Crystal	Space group	System	Method	Remark	Result
second transition state in the aqueous cleavage of the Si-O bond of Si(CH3)(OH)2-OSi(OH)3 (a cluster model of a low-k organosilicate) by HF with H3PO4	-	3 further explicit waters, etchant at 1 mol/L, its parts already together, associative path; at this point: Si-O breaks and H transfer	B3LYP-D4/C-PCM	-	Si-O distance (bond to the leaving group) 1.925 Å; magnitude of the imaginary frequency 618 cm-1
amorphous indium gallium zinc oxide with an atomic ratio of In:Ga:Zn = 2:3:1	-	O atom (neighbours Ga at 1.98 Å (which has 4 O), In at 2.16 Å (6 O), In at 2.33 Å (5 O), In at 2.56 Å (6 O); 2.78 Å from the defect) at interstitial H (charge -1; as H on metal; nearest metals Ga at 1.7 Å, In at 2.2 Å, Ga at 2.8 Å, Zn at 2.9 Å and In at 3.0 Å)	r2SCAN	such values missed their lab check; a learned potential made the glass; usually not the lowest form at this charge; includes a lasting rearrangement of the glass	quadrupole coupling C_Q of ¹⁷O 2.93 MHz; field-gradient asymmetry η 0.63
wurtzite gallium nitride	P63mc, No. 186	Sn–Fe defect pair (SnGa–FeGa), charge +1, spin 5/2, about Cs symmetry, nucleus: Ga with 4 N at 1.92 to 1.97 Å, 3.23 Å from the atom with the most spin, mean of 2 alike	DD-PBE0 on HSE06 geometries	the isotropic part lacks core polarization	isotropic ⁶⁹Ga hyperfine coupling a 7.71 MHz; axial ⁶⁹Ga hyperfine coupling b (A∥ = a + 2b) 1.13 MHz
O-deficient site (V_O) with added N close to the a-HfO2/a-In3GaZn2O8 interface	-	6.4 Å into the amorphous In3GaZn2O8 from interface 1	HSE06	one site in one model; the defect moves or rebonds away from this site; includes a wider rearrangement of the stack; its depth differs with its charge; this method missed its lab check	transition level above valence band of amorphous In3GaZn2O8 (+5/+4) 1.07 eV
beta-silicon nitride	-	Si–C defect pair (SiN–CN), in its lowest form at each charge	r2SCAN	the pair may not be bound; its two charges lie on unlike sites or axes; not checked against measurements	transition level above valence band (0/-2) 3.87 eV; pressure coefficient of the transition level's height above the valence band (0/-2) -7 meV/GPa; pressure coefficient of the transition level's depth below the conduction band (0/-2) 22 meV/GPa
amorphous In-Ga-O with In:Ga = 3:1	-	O atom (bonded to 3 In and 1 Ga at 1.97 to 2.26 Å), defect-free, quenched sample 5	r²SCAN with semicore states	such values missed their lab check; a learned potential made the glass	quadrupole coupling C_Q of ¹⁷O 1.83 MHz
bare cubic TaN(100), distorted	-	S atom (bonded to Ta of the surface) of reacted SF4 (split into S (on Ta) and 4 × F (on Ta)), coverage 0.65 per nm²	r²SCAN ΔSCF on r²SCAN+rVV10 geometries	its lab check passed, but had no case like this; the thin slab distorts; the surface is metastable, as it has a lower form; the slab is probably too thin, so it may be 0.4 eV off; other products may be lower	core-level S 2p3/2 binding energy (from the Fermi level, calibrated to one measured line) 160.80 eV
interstitial O near the HfO2/Si(001) interface	-	0.7 Å into the Si from interface 1, the upper (001) face of Si against HfO2, bonded to 2 Hf + 1 Si at charge 0, bonded to 3 Hf at charge -2, Fermi level at the VBM of Si, against O2 molecules	HISS	one site in one model; includes a wider rearrangement of the stack; not converged with the cell's size; its depth differs with its charge; not checked against measurements	formation energy (charge -2) -0.60 eV
H_i near the interfaces of the ZrO2/SiO2/Si(001) stack	-	0.7 Å into the amorphous SiO2 from interface 2, the first interface of SiO2 with ZrO2, bonded to 1 O at charge +1, bonded to 2 Zr at charge -1	HSE06	one site in one model; the H stays a proton, with its electrons on the stack's own atoms; its depth differs with its charge; this method missed its lab check	effective correlation energy U (charge 0) -1.58 eV
polar orthorhombic hafnia	Pca21, No. 29	N replacing O (NO), on the O site with 3 Hf neighbours at a mean 2.10 Å, net spin 1 μB at charge +2 and 0 μB at charge +1, in a metastable form at charge +2	HISS	such values missed their lab check	relaxation energy (charge +2, from the geometry of charge +1) 1.49 eV; Huang Rhys factor (charge +2, from the geometry of charge +1) 42; effective phonon energy (charge +2, along the +2/+1 configuration coordinate) 31 meV; relaxation energy (charge +1, from the geometry of charge +2) 1.54 eV; Huang Rhys factor (charge +1, from the geometry of charge +2) 41; effective phonon energy (charge +1, along the +2/+1 configuration coordinate) 33 meV
reaction HfHCpCl2* → HfHCl2* + (Cp)* on Hf/N-terminated HfN(100)	-	-	harmonic transition-state theory on r²SCAN+rVV10//rev-vdW-DF2	the same calculation in rev-vdW-DF2 missed its lab check on barriers; DFT didn't follow the whole path	log10 of the forward rate constant in s⁻¹ (200 °C) -1.7; log10 of the forward rate constant in s⁻¹ (300 °C) 0.9; log10 of the forward rate constant in s⁻¹ (400 °C) 2.8; log10 of the backward rate constant in s⁻¹ (300 °C, per site at unit coverages) 5.6
aqueous conversion of [Bi(C2H3O2)(OH)(H2O)4]⁺ (pentagonal pyramidal, singlet, ligand bound by 1 carboxyl O) to [Bi(C2H3O2)(OH)(H2O)3]⁺ (pentagonal pyramidal, singlet, ligand bound by 2 carboxyl O)	-	balanced by liquid water; ligand, in any protonation state: acetate	LC-ωPBE-D3(BJ)/SMD//B3LYP-D4 with no outer waters	not checked against measurements	standard Gibbs energy change at 25 °C -15.0 kJ/mol
wurtzite aluminum nitride	-	Pd replacing Al (PdAl), net spin 3 μB at charge 0 and 2 μB at charge -1	DD-r²SCAN	such barriers missed their lab check, and real ones can be far lower	Marcus capture barrier (hole capture at charge -1) 2.35 eV
an extra Ru atom in amorphous Zn2SiO4	-	charge +2, mean over cells	r2SCAN	not checked against measurements; a learned potential made the glass; a lower path may be missing	barrier to migrate 10 Å from its lowest site 2.75 eV
ligand-exchange pathway from W(CH3)6 + GeH4 to WH(CH3)5 + GeH3CH3 in the gas phase	-	-	ωB97X-D3(BJ)	-	W-H distance (new bond in the first product) 1.68 Å; W-H Mayer bond order (new bond in the first product) 0.91; Hirshfeld charge on the W in the first product 0.58 e; Ge-C distance (new bond in the second product) 1.95 Å; Ge-C Mayer bond order (new bond in the second product) 1.06; Hirshfeld charge on the Ge in the second product 0.28 e
cubic STO	-	Li interstitial (Li_i)	HSE06	a lower state may be missing; this method missed its lab check	highest stable charge 1 e; lowest stable charge 0.00 e
Mn5 cluster on Ir(111)	-	unreacted with the surface	r²SCAN+rVV10	this method missed its lab check	energy of the heaped or upright form less the flat-lying form 1.67 eV
amorphous indium gallium zinc oxide with an atomic ratio of In:Ga:Zn = 1:1:4	-	Ga atom (with a share of the trapped electrons; neighbours O at 1.89, 1.90 and 2.00 Å; nearest metal Ga at 2.65 Å; 1.51 Å from the defect) at an O vacancy (charge 0; the missing O was bonded to 2 Ga and 2 Zn; nearest metals Ga at 1.5 Å, Ga at 1.6 Å, Zn at 2.5 Å, Zn at 2.8 Å and Zn at 3.3 Å)	r2SCAN	such values missed their lab check; a learned potential made the glass; includes a lasting rearrangement of the glass; the sign means little, as η is near 1	quadrupole coupling C_Q of ⁷¹Ga 18.1 MHz; field-gradient asymmetry η 0.81
clean TiN(100) slab	-	C atom (in C2H5; bonded to 2 H and C, and to Ti of the surface) of the adsorbed product of the step AlEt3 → AlEt2* + Et*, coverage 0.86 per nm²	r²SCAN ΔSCF on r²SCAN+rVV10 geometries	its lab check passed, but had no case like this; the product may have lower forms	core-level C 1s binding energy (from the Fermi level, calibrated to one measured line) 283.32 eV
clean Cu2O(111) slab	-	surface Cu atom (bonded to O, and to C of the adsorbate; 0.6 Å below the adsorbate-free surface's top heavy atom) beside reacted Hf(MeCp)2Me(OMe) (split into C13H17HfO (on O) and CH3 (on Cu)), coverage 0.81 per nm²	r²SCAN on r²SCAN+rVV10 geometries	another termination may be more stable; the surface is metastable, as it has a lower form; includes a rearrangement of the slab; other products may be lower	Bader charge of Cu (ground state) 0.35 e; Bader charge of Cu (with the core hole, counting its charge) 0.90 e
O-covered Mo(110) (0.50 ML, threefold sites, 2×1)	-	surface O atom (bonded to 3 Mo, and to W of the adsorbate; 0.2 Å above the adsorbate-free surface's top heavy atom) beside intact adsorbed WCl5, coverage 0.89 per nm²	r²SCAN+rVV10	partly dissociated, with a bond stretched by over 18%; at best metastable, as a reacted form is lower	shortest bond length O-Mo 2.08 Å; longest bond length O-Mo 2.19 Å; bond length O-W (to the adsorbate) 2.00 Å
amorphous Ga-Zn oxide (Ga:Zn = 2:1)	-	O atom (bonded to 2 Ga and 1 Zn; 3.97 Å from the defect) at an O vacancy with one H 2.5 Å away (charge -1; as H on metal; the missing O was bonded to 2 Ga and 2 Zn; the metals nearest to the vacant site are Zn at 1.6 Å, Ga at 2.1 Å, Ga at 2.2 Å, Zn at 2.4 Å and Ga at 3.6 Å)	LAK on r²SCAN geometries	such values missed their lab check; a learned potential made the glass; metals trap two of the electrons	quadrupole coupling C_Q of ¹⁷O -4.24 MHz
CH3OH* → CH3O* + H* on Rh(211) precovered with 1.7 hfac nm⁻²	-	1.78 nm² cell, hfac: hexafluoroacetylacetonate	optB88-vdW//rev-vdW-DF2	the same calculation in rev-vdW-DF2 missed its lab check on clean surfaces' barriers; the layer has a lower arrangement that the search missed; the search may have missed a lower arrangement of the layer	activation barrier from the adsorbed reactant 1.09 eV; reverse activation barrier from the separately adsorbed products 1.19 eV
amorphous form of Ga2O3	-	Ga atom (bonded to 4 O; 3.66 Å from the defect) at an O vacancy holding two H (charge 0; as two H on metals; the missing O was bonded to 3 Ga; nearest metals Ga at 1.7 Å, Ga at 2.1 Å, Ga at 2.9 Å, Ga at 3.2 Å and Ga at 3.5 Å)	HSE06 on r²SCAN geometries	such values missed their lab check; a learned potential made the glass	quadrupole coupling C_Q of ⁷¹Ga -25.3 MHz